Simulation summary

formula  space group  case  functional  calculated electronic band gap [eV]
K3OCl  P4/mbm  fixed K3OBr cell  M05  2.79